Computed values

CaMg3Te4 [P-43m, no. 215] / PBEsol / mean electron effective mass 0.19 m_e
Y2HfZrN2O4 [C2, no. 5] / r²SCAN / mean electron effective mass 0.63 m_e